First-principles data

With HSE06 on r2SCAN geometries, we obtain for a Ga atom (bonded to 4 O; to 5 O without the defect; 2.98 Å from the defect) at an O vacancy holding one H (charge -1; as H on metal; the missing O was bonded to 1 Ga and 2 Zn; nearest metals Ga at 1.8 Å, Zn at 2.0 Å, Zn at 2.7 Å, Ga at 3.0 Å and Ga at 3.3 Å) in InGaZnO4 quenched into the amorphous state at 3 K ps⁻¹ (remark: such values missed their lab check; a learned potential made the glass; metals trap two of the electrons, and in HSE06 such forms are almost never as stable as charge +1; includes a lasting rearrangement of the glass; the sign means little, as η is near 1) a quadrupole coupling C_Q of ⁷¹Ga of -18.7 MHz.